Simulation summary

According to hybrid DFT (HSE06), neutral O in an interstitial position in Pd2Cu3 (C2/m) (30-atom cell, Cu-rich growth conditions) (remark: doubtful: it includes the strain energy of another functional's geometry) has an E_form of 0.96 eV. At the DFT (r2SCAN) level, a neutral Ti vacancy in Hf2TiS2Se4 (P-3m1) (36-atom cell, chemical potentials of the pure elements) (remark: doubtful: it includes the strain energy of another functional's geometry) shows an E_form of 7.92 eV. At the DFT-PBEsol level, a neutral Ga-on-In antisite defect in In2Ga3N5 (Imm2) (30-atom cell, chemical potentials of the pure elements) shows an E_form of -1.10 eV. According to PET-OMat-S (machine-learned potential), a neutral Au-on-Sr antisite in Sr2CoAuN (P4/mmm) (30-atom cell, from the pure elements) has an E_form of 2.12 eV. At the MACE-MPA-0 (machine-learned potential) level, a neutral Ni vacancy (5-fold site) in Ni5Si3 (P63/mcm) (32-atom cell, Ni-rich) shows an E_form of 0.94 eV. At the DFT-PBEsol level, a neutral Al-on-Cu antisite defect (next to 6 Al, 4 Cu and 2 Ni) in NiCu5Al4 (Cm) (30-atom cell, chemical potentials of the pure elements) shows an E_form of 0.19 eV. At the OFR2 level, a neutral Ti-on-Rh antisite in TiRhCo2 (P4/mmm) (32-atom cell, from the pure elements) (remark: doubtful: it includes the strain energy of another functional's geometry) shows an E_form of 0.42 eV. According to DFT-PBEsol, a neutral Te vacancy (site 1 of 4) in CdZn4SeTe4 (Cm) (30-atom cell, chemical potentials of the pure elements) has an E_form of 2.77 eV. At the DFT (r2SCAN) level, a neutral O vacancy (next to 5 Mg and 1 Zn) in MgZnO2 (P2/m) (32-atom cell, chemical potentials of the pure elements) shows an E_form of 6.47 eV. According to r2SCAN-L, a neutral Pt vacancy (next to 8 Al and 2 Cu) in RuPt2CuAl8 (P422) (24-atom cell, chemical potentials of the pure elements) has an E_form of 2.41 eV. At the MACE-MPA-0 (machine-learned potential) level, a neutral Ca vacancy in CaSO4 (I41/a) (24-atom cell, chemical potentials of the pure elements) shows an E_form of 9.88 eV. At the DFT (r2SCAN) level, a neutral Sb self-interstitial in Zr10CrSb4As (C2) (32-atom cell, chemical potentials of the pure elements) shows an E_form of 2.19 eV.